## ordered Mg₀.₅Zn₁.₅SnO₄ (space group Imm2, orthorhombic), Cu incorporated on the Zn sublattice (6-fold site), 1 in every 6 substituted
DD-PBE0 results
computed largest gap near EF: 3.763 eV
computed HOMO-LUMO gap: 3.763 eV
total magnetic moment per cell: 1 μB
largest local spin magnetic moment μ_spin: 0.754 μB

## LaTaN₂O (space group Pmc2₁, orthorhombic), S incorporated on the N sublattice (4-fold site), 1 in every 16 substituted
HSE06 results
computed largest gap near EF: 1.858 eV
computed HOMO-LUMO gap: 0.000 eV
experiment: undoped LaTaN2O (phase not stated): optical gap 2.0 eV (powder, diffuse reflectance onset)

## Cd₃Zn₄S₇ (space group Cm, monoclinic), neutral S self-interstitial, 28 atoms per supercell
HSE06 results
computed largest gap near EF: 2.546 eV
computed HOMO-LUMO gap: 2.546 eV

## CaP₂N₄ (space group Cc, monoclinic), neutral Ca vacancy, 28 atoms per supercell
HSE06 results
computed largest gap near EF: 4.345 eV
computed HOMO-LUMO gap: 0.311 eV
largest local spin magnetic moment μ_spin: 0.277 μB

## Sn₂GeS₂Se₄ (space group C2/m, monoclinic)
HSE06+D3(BJ) results
computed largest gap near EF: 0.912 eV
computed HOMO-LUMO gap: 0.912 eV

## orthorhombic KNbO₃, neutral O self-interstitial, 30 atoms per supercell
HSE06 results
computed largest gap near EF: 3.273 eV
computed HOMO-LUMO gap: 3.273 eV

## Cd₃AsCl₂Br (space group Pm, monoclinic), S incorporated on the Cl sublattice (2-fold site), 1 in every 8 substituted
HSE06 results
computed largest gap near EF: 1.292 eV
computed HOMO-LUMO gap: 0.000 eV

## SrAgVO4 (space group P21/m)
HSE06 results
computed largest gap near EF: 3.938 eV
computed HOMO-LUMO gap: 3.938 eV